We ran PET-MAD-S 1.6 (machine-learned potential) on orthorhombic ordered Mg0.5Zn0.5O (Pmn21) (-0.8% uniaxial strain along [001]) and found that its lowest Γ-point phonon frequency excluding acoustic modes (imaginary reported as negative) is 78.46 cm^-1.

When tetragonal K2MnCoF6 (P4/mmm) is calculated with GGA-PBEsol (remark: not the ground state), the lowest Γ-point phonon frequency excluding acoustic modes (imaginary reported as negative) is 79.14 cm^-1.